First-principles data

VMnRu (space group P3m1)
functional: r²SCAN
calculated band gap: 0.00 eV

triclinic C10H14CdN8O2 (space group P-1)
functional: HSE06
calculated band gap: 6.03 eV

monoclinic KIn3S5 (space group C2/m)
functional: r²SCAN
calculated band gap: 2.01 eV

rhombohedral CoMnN2 (space group R3m)
functional: HSE06
calculated band gap: 0.00 eV

tetragonal Cs2IrI2Cl4 (space group I4/mmm)
functional: HSE06
calculated band gap: 0.00 eV

monoclinic Ba5Si2N6 (space group C2/c)
functional: HSE06
calculated band gap: 1.99 eV

trigonal Cs2Ga2Sb2O7 (space group P-3m1)
functional: HSE06
calculated band gap: 4.66 eV

monoclinic Na2HfSnS4 (space group P2/m)
functional: r²SCAN
calculated band gap: 0.07 eV

monoclinic Tl3Ce2ZrSe6 (space group C2/m)
functional: r2SCAN+rVV10
calculated band gap: 0.28 eV

CdFeCl4 (space group I-4)
functional: HSE06
calculated band gap: 3.39 eV

Tl2CeScSe4 (space group P2/m)
functional: HSE06
calculated band gap: 1.40 eV

monoclinic NaLiAl4Si2O10(OH)2 (space group C2)
functional: r²SCAN
calculated band gap: 6.15 eV

orthorhombic Li4P3 (space group Pnma)
functional: HSE06
calculated band gap: 0.00 eV

triclinic Li2HgPdBr6 (space group P1)
functional: r2SCAN+rVV10
calculated band gap: 1.36 eV

tetragonal Ba3Ce2O5F2 (space group I4/mmm)
functional: HSE06
calculated band gap: 1.49 eV

monoclinic Rb3La2YS6 (space group C2/m)
functional: r2SCAN+rVV10
calculated band gap: 2.83 eV

α-PbO2-type GeO2
functional: HSE06
calculated band gap: 3.98 eV
experiment: GeO2 (rutile, P42/mnm): band gap 4.68 eV

triclinic C12H14ClNO2S (space group P-1)
functional: HSE06
calculated band gap: 4.02 eV

triclinic Zn2(BO3)(OH)·H2O (space group P1)
functional: HSE06
calculated band gap: 5.19 eV

BaNbS3 (space group Pm-3m)
functional: r²SCAN
calculated band gap: 0.00 eV

monoclinic Na5P3O10 (space group C2/c)
functional: r²SCAN
calculated band gap: 5.46 eV

trigonal BaCaCr2O8 (space group P-3m1)
functional: HSE06
calculated band gap: 4.19 eV

triclinic AgBiFe2O6(O2) (space group P1)
functional: HSE06
calculated band gap: 0.83 eV

KErSe2 (space group R-3m)
functional: HSE06
remark: 4f levels left out
calculated band gap: 2.74 eV

orthorhombic Ca2GaSi3 (space group Imm2)
functional: r²SCAN
calculated band gap: 0.00 eV

monoclinic Sn4Te3Se (space group P2/c)
functional: HSE06
calculated band gap: 0.00 eV

monoclinic SrGa2Br4 (space group C2/m)
functional: HSE06
calculated band gap: 3.09 eV

monoclinic Ba2CuGaS4 (space group P2_1/m)
functional: HSE06
calculated band gap: 2.45 eV

trigonal RbBaYCl6 (space group P-31c)
functional: HSE06
calculated band gap: 6.65 eV

orthorhombic LaPt (space group Cmcm)
functional: r²SCAN
calculated band gap: 0.00 eV
experiment: band gap 0 eV (a metal, no gap)

hexagonal RuBe2 (space group P6_3/mmc)
functional: r²SCAN
calculated band gap: 0.00 eV
experiment: RuBe2 (phase not stated): band gap 0 eV (a metal, no gap)

orthorhombic La2RhPt7Ge (space group Amm2)
functional: r²SCAN
calculated band gap: 0.00 eV